[hybrid DFT (HSE06)] LiBeCl3 (C2): calculated least direct gap = 7.68 eV
[DFT (r2SCAN)] LiLuW2O8 (lithium lutetium tungsten oxide) (P2/c): calculated least direct gap = 4.16 eV
[hybrid DFT (HSE06)] Li2PtF6 (lithium platinum fluoride) (P4_2/mnm): calculated least direct gap = 4.86 eV
[hybrid DFT (HSE06)] NiO(OH) (Pmn2_1): calculated least direct gap = 1.10 eV
[DFT (r2SCAN)] Co2(OH)3Cl (R-3m): calculated least direct gap = 1.55 eV
[DFT (PBE)] PdGeF8 (C2/c): calculated least direct gap = 1.29 eV
[hybrid DFT (HSE06)] CdBe3Te4 (I-42m): calculated least direct gap = 2.75 eV
[hybrid DFT (HSE06)] Rb2MgSnS4 (rubidium magnesium tin sulfide) (C2): calculated least direct gap = 3.61 eV
[hybrid DFT (HSE06)] CaBiO2Br (P2_1/m): calculated least direct gap = 4.87 eV
[hybrid DFT (HSE06)] Na3NbO4 (sodium niobium oxide) (C2/m): calculated least direct gap = 5.70 eV, density = 3.84 g/cm³, energy above competing phases = -94 meV/atom [experiment: density 3.84 g/cm³ (form A, monoclinic, X-ray density, Z = 8, X-ray powder diffraction)]
[hybrid DFT (HSE06)] LuBiTeS2 (R3m): calculated least direct gap = 1.82 eV
[r²SCANh] ZnBeGe2N4 (Pm): calculated least direct gap = 3.20 eV, density = 5.61 g/cm³
[hybrid DFT (HSE06)] RbGaS3 (rubidium gallium sulfide) (P2_1/c): calculated least direct gap = 3.59 eV
[hybrid DFT (HSE06)] LuCuS2 (Pnma): calculated least direct gap = 2.75 eV
[hybrid DFT (HSE06)] YAcS3 (Pnma): calculated least direct gap = 1.68 eV
[hybrid DFT (HSE06)] KBS2O8 (C2): calculated least direct gap = 7.74 eV, density = 2.31 g/cm³, energy above competing phases = 54 meV/atom